the gas-phase dissociative electron attachment e⁻ + InHBr2 → InBr2⁻ + H by ωB97M-V//ωB97X-D3(BJ) (remark: not checked against measurements) => thermodynamic energy threshold E_thr at 0 K -0.49 eV
rutile SnO2, Ca atom occupying a Sn lattice site, defects of charge -2 at 1 × 10²⁰ cm⁻³, no scattering by free electrons or holes by HSE06 (partly with r2SCAN force constants) + T-matrix and Boltzmann transport (remark: the same calculation in r2SCAN missed its lab check on dopants that give free carriers; the defect's scattering is probably a little low) => phonon thermal conductivity normal to the c-axis at room temperature 33.9 W/m-K, c-axis lattice thermal conductivity κ_L at room temperature 47.2 W/m-K
BO* on Si-terminated NiSi2(111) by rev-vdW-DF2 => total net Bader charge summed over the adsorbate atoms -1.03 e, adsorbate-induced work function change, one adsorbate per 1.15 nm² 0.25 eV, highest unscaled harmonic adsorbate frequency ω_max 1057 cm-1
amorphous Ta2O5 with 4.7 OH/nm², reaction C2H5O* → C2H4 + O* + H* at a full inhibitor layer of ethanol (bound by EtOH + OH* → C2H5O* + H2O; 4.7 per nm²), surface cell area 1.27 nm² by transition-state theory on r2SCAN+rVV10 (remark: this method missed its lab check on layers' densities and losses; one patch of a glass that a learned potential made; the loss may only thin the layer; the slab has a lower form) => log10 of net reaction events per site per second at 150 °C, disregarding competing reactions -9.9, log10 of net reaction events per site per second at 250 °C, disregarding competing reactions -5.6, log10 of net reaction events per site per second at 350 °C, disregarding competing reactions -2.7, log10 of net reaction events per site per second at 450 °C, disregarding competing reactions -0.5